Simulation summary

1. Cr₄C₃N [Pmm2]: r²SCAN density 6.62 g/cm³, cohesive energy 5.31 eV/atom, states at Fermi level 0.276 per eV per atom
2. RuTl₇P₈O₁₆F₁₆ [C2/m]: r²SCAN+rVV10 density 5.10 g/cm³, cohesive energy 4.51 eV/atom
3. TiSr₂LiN₃ [P4/nmm]: r²SCAN density 4.43 g/cm³, energy above competing phases 108 meV/atom, cohesive energy 4.57 eV/atom
4. Ti18N11 [P3], no spin: r²SCAN density 5.05 g/cm³, cohesive energy 6.27 eV/atom, states at Fermi level 0.474 per eV per atom
5. WTiC₂ [R3m]: r²SCAN density 10.46 g/cm³, energy above competing phases 0 meV/atom, cohesive energy 7.58 eV/atom, states at Fermi level 0.11 per eV per atom
6. Al₂CdCsAs₃ [P4₂/mmc]: r²SCAN density 4.59 g/cm³, cohesive energy 3.06 eV/atom
7. Ni4GaN [Cmmm]: r²SCAN density 8.44 g/cm³, energy above competing phases 93 meV/atom, cohesive energy 4.50 eV/atom, states at Fermi level 0.57 per eV per atom
8. MoZr₃Sc₄N₈ [R3̄m]: r²SCAN density 6.00 g/cm³, cohesive energy 6.72 eV/atom, states at Fermi level 0.23 per eV per atom
9. Lu7Pt16Cu8Be [P4/mmm]: r²SCAN density 16.13 g/cm³, cohesive energy 5.73 eV/atom, states at Fermi level 0.124 per eV per atom
10. Zr₆ON [R32]: r²SCAN density 6.61 g/cm³, energy above competing phases 6 meV/atom, cohesive energy 6.50 eV/atom, states at Fermi level 0.72 per eV per atom
11. Al₂ZnS₄ [P3̄m1]: r²SCAN+D4 density 2.93 g/cm³, energy above competing phases 120 meV/atom; vs measured: Al2ZnS4 (wurtzite, P63mc): density 2.63 g/cm³ (prepared at 1100 C, pycnometry)
12. GeWO₄ [C2/m]: r²SCAN+rVV10 density 8.75 g/cm³, cohesive energy 5.98 eV/atom
13. RhFe₂BO₆ [P2₁/c]: r²SCAN+U density 5.51 g/cm³, energy above competing phases 15 meV/atom
14. layered CrLiO₂: r²SCAN density 4.35 g/cm³, cohesive energy 5.11 eV/atom
15. Au₅Rh₈Ti₁₂ [I4/mmm]: r²SCAN density 10.14 g/cm³, cohesive energy 5.33 eV/atom, states at Fermi level 0.73 per eV per atom
16. ReLiO₄ [I4₁cd]: r²SCAN density 4.85 g/cm³, energy above competing phases -155 meV/atom, cohesive energy 5.41 eV/atom; vs measured: ReLiO4 (P-1): density 4.81 g/cm³